Calculated properties

bare Ru(0001), reaction [C6H15O3Si]* + Ru(dmbd)(CO)3 → [C6H15O3Si]Ru(dmbd)(CO)2* + CO (Ru(dmbd)(CO)3 = tricarbonyl(2,3-dimethylbutadiene)ruthenium) at a full inhibitor layer of trimethoxy(propyl)silane (bound by Si(nPr)(OMe)3 → SiC6H15O3* + ½ H2; 1.9 per nm²), 1.57 nm² cell by r2SCAN+rVV10 => Bader charge on the reacting O atom in the transition state -1.39 e, Bader charge on the reacting Ru atom in the transition state 0.81 e, Bader charge on the reacting C atom in the transition state 1.14 e
one Sn atom on free-standing monolayer 1H-MoSe2 with a vacancy of one Mo and three of its Se neighbours (cut from the upper face) by HSE06+rVV10 on r2SCAN+rVV10 geometries (remark: the same calculation in r2SCAN+rVV10 missed its lab check) => binding strength at the deepest site, measured from the isolated atom (positive if bound) 3.61 eV, energy of the lowest-energy site referenced to the adatom on the pristine sheet -2.50 eV
freestanding HfO<sub>2</sub> membrane with (-111) faces and 2 cation layers, derived from the monoclinic P21/c polymorph, H<sub>2</sub>O adsorbed on both faces, 4 per 44 Å² on each by HSE06 on r2SCAN+rVV10 geometries (remark: this method missed its lab check; some molecules are loosely bound and turn easily; sensitive to the arrangement of H; the k-mesh can miss a band edge) => mean bulk-based ionization potential (IP) of the top and bottom surfaces 6.07 eV
wz-Al<sub>0.83</sub>Sc<sub>0.17</sub>N with O impurities on 6.25% of anion lattice sites, compensated by vacancies on 2.08% of cation lattice sites, fully relaxed, single Al<sub>39</sub>Sc<sub>8</sub>N<sub>45</sub>O<sub>3</sub> SQS by DFT-r2SCAN => c-axis longitudinal speed of sound under open-circuit conditions 9.69 km s⁻¹
zinc-blende AlP in F-43m, N on P's site, neutral by DFT-HSE06 => N self-force constant (same in all directions) 12.6 eV/Å²
anatase-type TiO<sub>2</sub> with Sn occupying 1 of the Ti sites in 8 formula units, (001) film at +2% biaxial strain, space group P2, the ideal anatase cell's axes a ≤ b, single domain at 0 K and fixed strain by r2SCAN+rVV10 with PBEsol's Born charges and ε∞ (remark: this method missed its lab check; functionals disagree on whether it's polar) => Tr(ε<sub>static</sub>)/3 85.8, out-of-plane static dielectric constant 26.5, ε<sub>s</sub> along a 116, static κ along the b axis 116, c-axis static κ 26.5
amorphous InGaZnO<sub>4</sub> with one O atom replaced by N, O site originally coordinated by Ga (1.86 Å), Zn (1.97 Å) and In (2.21 Å) by HSE06 (relaxed in HSE06) (remark: a learned potential made the glass; not checked against measurements, and a related check on crystals missed; one site in one model) => effective U of the defect -0.54 eV
3C-CSi, point defect Ni<sub>Si</sub>, in the q = +2 charge state by PBEsol (partly with r2SCAN force constants) + T-matrix (remark: not checked against measurements; the defect's scattering is probably a little low; a weak resonance can come from the cell's size; from a small supercell, whose images affect the defect strongly) => ν<sub>res</sub> for phonon scattering 5.9 THz
Ga<sub>2</sub>O<sub>3</sub> in the amorphous phase, O atom (bonded to 3 Ga; 2.75 Å from the defect) at an O vacancy holding two H (charge 0; as two H on metals; the missing O was bonded to 3 Ga; nearest metals Ga at 1.8 Å, Ga at 1.8 Å, Ga at 2.5 Å, Ga at 3.1 Å and Ga at 3.5 Å) by HSE06 on r2SCAN geometries (remark: such values missed their lab check; a learned potential made the glass) => ¹⁷O QCC (C_Q) 6.59 MHz
surface reaction AlH<sub>3</sub>Br* → AlH<sub>3</sub>* + Br* on the Al-terminated γ-TiAl(110) surface by harmonic transition-state theory on RPBE//rev-vdW-DF2 (remark: a bond is so stretched that an adsorbate may be little more than its pieces) => log10 of the rate constant of the forward reaction in s⁻¹ at 200 °C 6.0, log10 of the rate constant of the forward reaction in s⁻¹ at 300 °C 7.2, log10 of the rate constant of the forward reaction in s⁻¹ at 400 °C 8.1
amorphous Si<sub>3</sub>N<sub>4</sub> slab bearing 4.3 NH<sub>2</sub> and 4.3 NH per square nanometer of surface, band of the N-H stretch of weakly hydrogen-bonded NH bonded to two Si (one mode per cell), 1.2 nm² surface cell by rev-vdW-DF2 (remark: one small patch, and a learned potential made the glass) => average length of the stretching bonds 1.026 Å
H interstitial in amorphous In-Ga-Zn-O (In:Ga:Zn = 3:2:1), 174-atom cell, configuration 6 by DFT-r2SCAN (remark: a learned potential made the glass; not checked against measurements; the RPA puts such levels lower in energy; the trap may ionise in a larger cell) => E<sub>c</sub> − E(+1/-1), lowest-energy site for each charge state -0.81 eV
gaseous CuClBr⁺, rearranged, cation of: bromochlorocopper by ωB97M-V//ωB97X-D3(BJ) => ground-state multiplicity 1
In-Zn-O in the amorphous phase (In:Zn at. ratio 1:2), O atom (bonded to 2 In and 2 Zn at 1.96 to 2.23 Å), undefected host, quenched structure no. 1 by DFT-r2SCAN (remark: such values missed their lab check; a learned potential made the glass) => ¹⁷O QCC (C_Q) -1.79 MHz, electric field gradient asymmetry parameter 0.39
intermetallic LuRu in #221, after r2SCAN structural relaxation by r2SCAN + spin-orbit coupling => average carrier speed at the Fermi level 7.51 ×10⁵ m/s
O vacancy holding two H in amorphous In-Ga-Zn oxide (In:Ga:Zn = 10:1:1), averaged over sites by HISS (remark: a learned potential made the glass; not checked against measurements; in r2SCAN it would probably ionise first at some sites) => lowest barrier for a single H hop between metal atoms, charge state 0 1.01 eV
CH adsorbed on the Rh(111) surface precovered with 6.0 × 10^14 I atoms/cm², supercell area of 1.01 nm² by rev-vdW-DF2 => smallest bond length between C of the adsorbate and Rh of the surface 1.94 Å, length of the C–H bond in the adsorbed state 1.10 Å
neutral Si–N hydrolysis of SiF<sub>3</sub>-NHSiH<sub>3</sub> (Si3N4 cluster model) in water, 3 additional explicit water molecules, pure water, associative mechanism by ωB97M-V/SMD//B3LYP-D4 (remark: this method missed its lab check) => G<sub>rel</sub> of the reactant complex (RC) at 25 °C, with the infinitely separated reactants set to zero 18.0 kJ mol⁻¹, Gibbs free energy of the first transition state (Si-O bond formation) relative to the separated reactants at 25 °C 25.3 kJ mol⁻¹, free-energy difference at 25 °C (first intermediate, an adduct, minus separated reactants) 3.7 kJ mol⁻¹, Gibbs free energy of the second intermediate (adduct) relative to the separated reactants at 25 °C 12.7 kJ mol⁻¹, ΔG(separated reactants → H-transfer TS3) at 25 °C 13.7 kJ mol⁻¹, Gibbs free energy of the third intermediate (adduct) relative to the separated reactants at 25 °C -17.9 kJ mol⁻¹
parallel-stacked bilayer BN sliding from the Ab Bc to the Ab Ca configuration, out-of-plane pressure of 8 GPa, stacking labeled bottom to top, anions in uppercase by DFT (LDA) (remark: the same calculation in r2SCAN+rVV10 missed its lab check) => Frenkel–Kontorova width of a shear-type domain wall 3.64 nm
amorphous-phase Ta<sub>50</sub>Si<sub>20</sub>N<sub>30</sub>, non-spin-polarized DFT by DFT-r2SCAN (remark: not checked against measurements; a learned potential made the glass) => mass density, ρ 12.28 g cm⁻³, density of states at the Fermi level 0.37 states/(eV atom)
thin SiO<sub>2</sub> layer, melted and quenched, on top of an fcc-Rh(111) surface, film areal density 39×10¹⁴ cm⁻², averaged over 2 structural models, A = 100 Å² by PBEsol + Boltzmann transport (remark: the same calculation in r2SCAN missed its lab check; a learned potential made the layer) => diffuse scattering fraction 1 - p (0 for specular scattering) 0.883, excess resistivity × film thickness per surface, thick-film limit 4.61 μΩ cm nm
ordered Hf<sub>0.5</sub>Zr<sub>0.5</sub>O<sub>2</sub> in #7, H<sub>i</sub>–V<sub>Zr</sub>, polar orthorhombic, layer-by-layer Hf/Zr ordering on (001), defect charge -3 by DFT-r2SCAN => Bader charge of one Zr atom 3.6 Å from the defect center 2.63 e, Bader charge of one O atom 3.7 Å from the defect center -1.34 e, Bader charge of one Hf atom 3.7 Å from the defect center 2.63 e, Bader charge of one Hf atom 3.8 Å from the defect center 2.64 e
bare Ge(001)-2×1 surface, reaction SiH3CH3(g) → SiH2CH3* + H* (dissociative adsorption; SiH2CH3 goes to the Ga atom and H to the Ge atom) at the two atoms of one dimer (bare Ge and bare Ga), 2.56 nm² supercell by HSE06-D3(BJ)//r2SCAN+rVV10 (remark: r2SCAN+rVV10 missed its lab check on barriers; one fragment hasn't reached its own site; other bonds change too) => ΔE‡_rev 0.31 eV
the gas-phase dissociative ionization e⁻ + AlMeCl2 → AlCl2 + CH3⁺ + 2 e⁻ by B2GP-PLYP-D3(BJ)//ωB97X-D3(BJ) (remark: not checked against measurements) => thermochemical onset at 0 K 13.27 eV
gas-phase dissociative electron attachment e⁻ + MeSO3H → CH2SO2OH + H⁻, parent molecule: methanesulfonic acid by PBE0-D3(BJ)//ωB97X-D3(BJ) (remark: not checked against measurements) => thermochemical onset at 0 K 3.72 eV
B2 ReTi, after r2SCAN structural relaxation by PBEsol + Boltzmann transport with a constant mean free path (remark: the same calculation in r2SCAN missed its lab check) => ordinary Hall coefficient for ω<sub>cτ</sub> ≪ 1 at 295 K (R<sub>H</sub> < 0 for electrons) 1.56 ×10⁻¹⁰ m³/C
the gas-phase dissociative electron attachment e⁻ + GeCl3(NH2) → GeCl3 + NH2⁻ by ωB97M-V//ωB97X-D3(BJ) (remark: not checked against measurements) => thermochemical onset at 0 K 2.87 eV
gaseous MoH(CO)4⁻, anion of: tetracarbonylhydridomolybdenum by ωB97M-V//ωB97X-D3(BJ) => ground-state multiplicity 1
gallium nitride GaN in #186, Ge_N at the (10-10) IDB* inversion domain boundary, in the q = -1 charge state by HSE06 on r2SCAN geometries (remark: not checked against measurements) => segregation energy at the site closest to the fault plane (negative = bound) 0.241 eV, E<sub>seg</sub> at the most stable site near the fault, negative for binding -0.013 eV
3-atom Rh cluster on bare Ti-terminated TiN(111), most favorable adsorption geometry found, cluster unreacted with the surface by r2SCAN+rVV10 (remark: this method missed its lab check; the program warned about an electronic state; the slab's magnetism may be an artefact) => energy per atom to break the cluster up completely into isolated adatoms on the surface 0.17 eV, reaction energy for cluster(N) → cluster(N−1) + isolated adatom, all adsorbed 0.31 eV
gaseous fluoromethane (CH3F), C atom (bonded to 3 H and F), isolated molecular species by r2SCAN+rVV10 => carbon–hydrogen bond length 1.09 Å, carbon–fluorine bond length 1.39 Å
Ti in #194, one hydrogen atom captured by a single vacancy by RPBE on rescaled r2SCAN geometries (remark: not checked against measurements) => log10 of the vacancy concentration per host atom required to trap 50% of the H at 100 °C -3.9, log10 of the vacancy concentration per host atom required to trap 50% of the H at 400 °C -2.4, log10 of the vacancy concentration per host atom required to trap 50% of the H at 800 °C -1.7